- α-cristobalite SiO2(101) with 4.9 F per nm², after adsorbing 3.7 HF per nm², removal of one surface atom as SiF4(g), 1.63 nm² cell: RPBE//r2SCAN+rVV10 (remark: not checked against measurements; a rebuilt layer, which a real surface needn't reach; an upper bound) lowest removal energy found among the sites, with any ligands supplied by the surface 1.31 eV
- initially bare Al(100), after adsorbing 18.9 Cl per nm², removal of one surface atom as AlCl3(g), 1.27 nm² cell: RPBE//r2SCAN+rVV10 (remark: not checked against measurements; a rebuilt layer, which a real surface needn't reach; an upper bound) lowest removal energy found among the sites, with any ligands supplied by the surface -3.06 eV
- Si0.5Ge0.5(100), with OH on each dimer's Si and H on its Ge, on alternate sides of the row, after replacing 2.4 OH per nm² by Cl, removal of one surface atom as SiCl(g), lateral cell area of 1.23 nm²: rev-vdW-DF2//r2SCAN+rVV10 (remark: not checked against measurements; an upper bound; one random arrangement of the alloy) lowest removal energy found among the sites, with any ligands supplied by the surface 5.13 eV
- initially bare Si(100), with buckled dimers (p(2×2)), after adsorbing 5.1 F per nm², removal of one surface atom as SiF4(g), 1.18 nm² cell: RPBE//r2SCAN+rVV10 (remark: not checked against measurements; an upper bound) lowest removal energy found among the sites, with any ligands supplied by the surface 3.40 eV
- initially bare TiN(100), after replacing 5.6 N per nm² by 2 O each, removal of one surface atom as Ti(g), 0.71 nm² cell: rev-vdW-DF2//r2SCAN+rVV10 (remark: not checked against measurements; a rebuilt layer, which a real surface needn't reach; an upper bound) lowest removal energy found among the sites, with any ligands supplied by the surface 8.23 eV
- clean Cu(100) surface after uptake of 15.8 O atoms/nm², removal of one surface atom as Cu(g), lateral cell area of 1.01 nm²: r2SCAN+rVV10 (remark: not checked against measurements; a rebuilt layer, which a real surface needn't reach; an upper bound; r2SCAN+rVV10's magnetism here may be an artefact) lowest removal energy found among the sites, with any ligands supplied by the surface 4.64 eV
- clean Ir(111) surface after uptake of 15.7 F atoms/nm², removal of one surface atom as IrF4(g), lateral cell area of 0.76 nm²: RPBE//r2SCAN+rVV10 (remark: not checked against measurements; an upper bound) lowest removal energy found among the sites, with any ligands supplied by the surface 1.60 eV
- AlN(0001), with NH2 on three in four of the top Al atoms and NH3 on the rest, after adsorbing 4.0 HF per nm², removal of one surface atom as AlF3(g), 1.00 nm² cell: r2SCAN+rVV10 (remark: not checked against measurements; an upper bound; the polar slab has an unscreened field) lowest removal energy found among the sites, with any ligands supplied by the surface 8.63 eV
- HBr-covered Ge(100), 6.3 molecules/nm² adsorbed on the clean p(2×2) buckled-dimer reconstruction, removal of one surface atom as GeBr2(g), lateral cell area of 1.28 nm²: HSE06//r2SCAN+rVV10 (remark: not checked against measurements; a rebuilt layer, which a real surface needn't reach; an upper bound) lowest removal energy found among the sites, with any ligands supplied by the surface 1.40 eV
- initially bare wurtzite-structure ZnO(10-10) in which each of 8.9 O per nm² has been replaced by 2 F, removal of one surface atom as ZnF2(g), lateral cell area of 1.34 nm²: HSE06//r2SCAN+rVV10 (remark: not checked against measurements; an upper bound) lowest removal energy found among the sites, with any ligands supplied by the surface 3.04 eV
- initially bare monoclinic HfO2(-111), after replacing 5.3 O per nm² by 2 F each, removal of one surface atom as HfF4(g), 1.31 nm² cell: rev-vdW-DF2//r2SCAN+rVV10 (remark: not checked against measurements; an upper bound) lowest removal energy found among the sites, with any ligands supplied by the surface 4.46 eV
- hydroxylated (111) surface of bixbyite In2O3 with 3.4 bridging OH groups per nm², following adsorption of 2.3 HCl per nm², removal of one surface atom as InCl3(g), lateral cell area of 1.78 nm²: rev-vdW-DF2//r2SCAN+rVV10 (remark: not checked against measurements; a rebuilt layer, which a real surface needn't reach; an upper bound) lowest removal energy found among the sites, with any ligands supplied by the surface 5.33 eV
- RuAl(110) slab, initially bare, with H surface coverage of 16.0 atoms per square nanometre, removal of one surface atom as AlH3(g), lateral cell area of 1.00 nm²: rev-vdW-DF2//r2SCAN+rVV10 (remark: not checked against measurements; an upper bound; r2SCAN+rVV10's magnetism here may be an artefact) lowest removal energy found among the sites, with any ligands supplied by the surface 6.20 eV
- initially bare a-InGaZnO4 with 12.0 HBr adsorbed per nm², removal of one surface atom as H2O(g), lateral cell area of 1.16 nm²: HSE06//r2SCAN+rVV10 (remark: not checked against measurements; a rebuilt layer, which a real surface needn't reach; an upper bound; one patch of a glass that a learned potential made) lowest removal energy found among the sites, with any ligands supplied by the surface 0.58 eV
- initially clean α-Al2O3(0001) surface after adsorption of 7.3 HF molecules per nm², removal of one surface atom as AlF3(g), lateral cell area of 1.37 nm²: r2SCAN+rVV10 (remark: not checked against measurements; a rebuilt layer, which a real surface needn't reach; an upper bound) lowest removal energy found among the sites, with any ligands supplied by the surface 4.58 eV
- 4H-SiC(0001), with one H on each top Si atom, after adsorbing 6.1 HCl per nm², removal of one surface atom as SiHCl2(g), lateral cell area of 0.98 nm²: HSE06//r2SCAN+rVV10 (remark: not checked against measurements; a rebuilt layer, which a real surface needn't reach; an upper bound; on the hexagonally stacked one of this polytype's two terraces) lowest removal energy found among the sites, with any ligands supplied by the surface 2.05 eV
- anatase TiO2(001) bearing 4.7 terminal OH groups per nm², after uptake of 6.2 HF per nm², removal of one surface atom as H2O(g), lateral cell area of 1.28 nm²: RPBE//r2SCAN+rVV10 (remark: not checked against measurements; a rebuilt layer, which a real surface needn't reach; an upper bound) lowest removal energy found among the sites, with any ligands supplied by the surface 0.40 eV
- initially bare InP(110), after adsorbing 12.2 Cl per nm², removal of one surface atom as InCl(g), 1.47 nm² cell: r2SCAN+rVV10 (remark: not checked against measurements; a rebuilt layer, which a real surface needn't reach; an upper bound) lowest removal energy found among the sites, with any ligands supplied by the surface 2.54 eV
- NiAl(110) slab, initially bare, with Cl surface coverage of 8.7 atoms per square nanometre, removal of one surface atom as Ni(g), lateral cell area of 0.92 nm²: rev-vdW-DF2//r2SCAN+rVV10 (remark: not checked against measurements; an upper bound) lowest removal energy found among the sites, with any ligands supplied by the surface 5.33 eV